Computed values

Task: estimate the r2SCAN+rVV10 result for anatase-phase TiO₂(101) slab, bare at the start, after O → 2 Br replacement at 2.6 O sites per nm² (1.16 nm^2 surface supercell) (remark: from a provisional projection).
Answer: mean Br-Ti ICOHP (added Br bonded to 1 Ti) -4.36 eV and mean Br-Ti bond order ICOBI (added Br bonded to 1 Ti) 1.06